Simulation summary

HSE06 hybrid DFT gives orthorhombic BaGeOS2 (P212121) a calculated band gap E_g of 4.4 eV. Experimentally, BaGeOS2 (orthorhombic) has a band gap of 4.43 eV.
DFT (PBE) gives D023 MnPd3 (I4/mmm) a net spin moment of 0.0 μB per atom.